optB86b-vdW gives 2L WSe2 (parallel, AbA/AbA) (P_⊥ = 8 GPa, sites bottom → top, anions uppercase) (remark: not checked against measurements; sensitive to the choice of valence shells) an energy (enthalpy) relative to AbA BcB stacking of 341.87 meV per unit cell and an interlayer spacing between the facing atomic planes of 3.251 Å.
optB86b-vdW predicts that 2L MoS2 (parallel, AbA/AbA) (P_⊥ = 2 GPa, sites bottom → top, anions uppercase) (remark: not checked against measurements; sensitive to the choice of valence shells) has an energy (enthalpy) relative to AbA BcB stacking of 132.26 meV per unit cell and an interlayer spacing between the facing atomic planes of 3.416 Å.
HSE06-D3(BJ) on r2SCAN+rVV10 geometries predicts that a parallel bilayer of H-MoTe2 midway between AbA BcB and AbA CaC stacking (P_⊥ = 2 GPa, sites bottom → top, anions uppercase) (remark: not checked against measurements; sensitive to the layer spacing, which this method didn't relax) has an energy (enthalpy) relative to AbA BcB stacking of 63.93 meV per unit cell.
LDA gives a parallel MoSe2 bilayer at 50% of the in-plane displacement from AbA BcB to AbA CaC (P_⊥ = 2 GPa, sites bottom → top, anions uppercase) (remark: not checked against measurements) an energy (enthalpy) relative to AbA BcB stacking of 35.85 meV per unit cell and an interlayer spacing between the facing atomic planes of 2.975 Å.
optB86b-vdW gives 2L WS2 (parallel, AbA/AbA) (P_⊥ = 0.5 GPa, sites bottom → top, anions uppercase) (remark: not checked against measurements; sensitive to the choice of valence shells) an energy (enthalpy) relative to AbA BcB stacking of 81.48 meV per unit cell and an interlayer spacing between the facing atomic planes of 3.576 Å.